Computed values

- PbCl2-type thorium(IV) sulfide, As-on-S substitution (As_S) (12-fold site), 1 out of 16: DFT-PBEsol (remark: doubtful) net magnetic moment of the simulation cell (spin only) 0.165 μ_B, largest local spin magnetic moment μ_spin 0.045 μ_B
- cubic magnesium zinc oxide Mg3ZnO4 (Pm-3m, No. 221): PBE+D3(BJ) (remark: doubtful: it includes the strain energy of another functional's geometry) E_f -2.44 eV/atom